Within PBEsol, the RuAl(110)-supported Al_3 cluster (bare support) (lowest flat-lying form) is found to have a shortest Al-Al distance within the cluster of 3.05 Å, a shortest distance to a surface Ru atom of 2.37 Å, a net Bader charge on the cluster of 3.00 e, a net Hirshfeld spin moment on the cluster of 0.0 μB and an adhesion energy against the free cluster frozen in this shape (positive if bound) of 10.61 eV.

an adsorbed 3-atom Al cluster on hydroxylated monoclinic-phase HfO2(-111) carrying 2.3 terminal and 2.3 bridging OH per nm² (lowest flat-lying form) was studied in r2SCAN+rVV10, where its shortest Al-Al distance within the cluster equals 2.72 Å, its shortest distance to a surface O atom equals 1.89 Å, its net Bader charge on the cluster equals 1.67 e, its net Hirshfeld spin moment on the cluster equals 0.5 μB and its adhesion energy against the free cluster frozen in this shape (positive if bound) equals 4.54 eV.